Calculations on PbTl2I2Br2 in I4/mmm with r2SCAN+rVV10 yield an average electron effective mass of 0.31 m0.
Calculations on rocksalt ZnO with r²SCAN yield an average electron effective mass of 0.22 m0. In experiments on ZnO (wurtzite, P63mc), the electron mass is 0.28 m_e (isotropic).
With r²SCAN, we obtain for SrAsF10B in Pnma an average electron effective mass of 1.30 m0.
Calculations on V2ZrK2O8 in P-3 with r²SCAN yield an average electron effective mass of 2.50 m0.
With r2SCAN+rVV10, we obtain for NpIn2Br8 in C2/m an average electron effective mass of 16.00 m0.
With r2SCAN+U, we obtain for PtMnF6 in R-3 an average electron effective mass of 7.50 m0.
With r2SCAN+rVV10, we obtain for AgH4Te in C2/m an average electron effective mass of 1.10 m0.
Calculations on Pb2CuO2H2Cl3 in I4_1/acd with r2SCAN+rVV10 yield an average electron effective mass of 0.81 m0.